First-principles data

An F atom (in FN; bonded to N) of reacted NF3 (split into FN (on Ge and Si), F (on Si) and F (on Ge)) on Si0.5Ge0.5(100)-(2×1), with one Cl on each dimer atom (coverage 0.82 per nm²) was studied in HSE06 ΔSCF on r2SCAN+rVV10 geometries (remark: one random arrangement of the alloy; other products may be lower; less sure, as electrons probably drifted into a level that the hole pulls down), where its core-level F 1s binding energy (from the vacuum level of the adsorbate-free surface, calibrated to one measured line) equals 691.04 eV.
An added F atom (bonded to 2 Hf at 2.08 Å with an angle of 142°; 2.7 Å into the monoclinic HfO2(001) from the electrode's outer plane) at F on O's site (2.7 Å into the monoclinic HfO2(001) from the electrode's outer plane) in a stack of monoclinic HfO2(001) sandwiched between Ti3AlC(001) electrodes was studied in PBEsol ΔSCF on r2SCAN geometries (remark: atoms' shifts narrowly missed their lab check; one small model of the interface; atoms move off their sites; the stack's own moments are left out; the oxide's binding energies are probably too high), where its core-level F 1s binding energy (from the Fermi level, calibrated to one measured line) equals 685.99 eV.
An F atom (bonded to Mo, and to 2 Hf of the surface) of intact adsorbed MoF6 on bare m-HfO2(001) surface (coverage 0.95 per nm²) was studied in HSE06 ΔSCF on r2SCAN+rVV10 geometries (remark: its lab check passed, but had no case like this; the surface is metastable, as it has a lower form; partly dissociated, with a bond stretched by over 18%; at best metastable, as a reacted form is lower; a bond of the surface opens), where its core-level F 1s binding energy (from the vacuum level of the adsorbate-free surface, calibrated to one measured line) equals 691.01 eV.
Within PBEsol ΔSCF on r2SCAN+rVV10 geometries, a surface F atom (bonded to H and Al; donating an H bond to Br; level with the adsorbate-free surface's top heavy atom) beside reacted HBr (split into Br (on Al) and H (on F)) on AlN(0001), with three F for every four top Al atoms (coverage 1.00 per nm²) (remark: its lab check passed, but had no case like this; the slab has an unscreened polarization field; the slab's own field lowers the top's lines by roughly 0.55 eV against the substrate's; other products may be lower) is found to have a core-level F 1s binding energy (from the vacuum level of the adsorbate-free surface, calibrated to one measured line) of 693.52 eV.
An F atom (bonded to 3 In of the surface) of reacted MoF6 (split into F5MoO (with O from the slab, on In) and F (on In)) on fluorinated (111)-oriented bixbyite In2O3 surface with 3.4 μ-F per nm² (coverage 0.56 per nm²) was studied in PBEsol ΔSCF on r2SCAN+rVV10 geometries (remark: its lab check passed, but had no case like this; other products may be lower), where its core-level F 1s binding energy (from the vacuum level of the adsorbate-free surface, calibrated to one measured line) equals 690.13 eV.
An F atom (in F5Mo; bonded to Mo, and to Cu of the surface; F-Mo 2.04 Å, F-surface Cu 2.09 Å; one of 2 alike) of the adsorbed product of the step MoF6 → MoF5* + F* on clean Cu(111) surface (coverage 1.14 per nm²) was studied in r2SCAN ΔSCF on r2SCAN+rVV10 geometries (remark: its lab check passed, but had no case like this; may be in another magnetic state; the product may have lower forms), where its core-level F 1s binding energy (from the Fermi level, calibrated to one measured line) equals 682.72 eV.
An F atom (bonded to 2 La of the surface) of reacted F2 (split into 2 × F (on La)) on clean hexagonal La2O3(0001) (coverage 0.83 per nm²) was studied in r2SCAN ΔSCF on r2SCAN+rVV10 geometries (remark: its lab check passed, but had no case like this; other products may be lower; a little less sure, as it converged slowly), where its core-level F 1s binding energy (from the vacuum level of the adsorbate-free surface, calibrated to one measured line) equals 688.26 eV.
An F atom (in C5H2F6O2; bonded to C; F-C 1.34 Å; one of 3 alike) of reacted hexafluoroacetylacetone (enol) (inserted into a surface Si-Si bond) on F-covered Si(100)-p(2×1) with all dimers doubly occupied (one F per dimer Si) (coverage 0.85 per nm²) was studied in PBEsol ΔSCF on r2SCAN+rVV10 geometries (remark: its lab check passed, but had no case like this; other products may be lower), where its core-level F 1s binding energy (from the vacuum level of the adsorbate-free surface, calibrated to one measured line) equals 693.06 eV.
Within r2SCAN ΔSCF on HSE06 geometries, an added F atom (bonded to 1 Ga at 2.04 Å, 1 Zn at 2.19 Å and 1 In at 2.32 Å; 6.3 Å into the amorphous InGaZnO4 from the interface) at an O vacancy with added F (charge +1; 6.3 Å into the amorphous InGaZnO4 from the interface) in a stack of bilayer of a-Al2O3 on top of a-InGaZnO4 (remark: atoms' shifts narrowly missed their lab check; one small model of the interface) is found to have a core-level F 1s binding energy (from the valence band maximum of amorphous InGaZnO4, calibrated to one measured line) of 683.54 eV.
An F atom (bonded to 2 Zn of the surface) of reacted NF3 (split into NO (with O from the slab, on O) and 3 × F (on Zn)) on (0001) face of wurtzite-structure ZnO after hydroxylation, carrying 5.6 OH bridges per nm² (coverage 0.92 per nm²) was studied in HSE06 ΔSCF on r2SCAN+rVV10 geometries (remark: its lab check passed, but had no case like this; the slab has an unscreened polarization field; the slab's own field lowers the top's lines by roughly 0.2 eV against the substrate's; other products may be lower), where its core-level F 1s binding energy (from the vacuum level of the adsorbate-free surface, calibrated to one measured line) equals 686.43 eV.